HSE06 run on cubic RuCrTa2 (space group Fm-3m) finished: lowest zone-centre optic mode frequency (negative when imaginary) = 172.1 cm^-1
PBEsol run on MnTe (space group Cmc21), +2.4% biaxial strain in the (100) plane finished: magnetic moment per atom = 0.00 μ_B/atom